{"formula": "MnCuBaSe3", "sg": "Cmcm, #63", "xc": "hybrid DFT (HSE06)", "calculated E_gap [eV]": 0.00}
{"formula": "Fe3LaBa2O9", "sg": "P-3m1, #164", "xc": "hybrid DFT (HSE06)", "calculated E_gap [eV]": 0.60}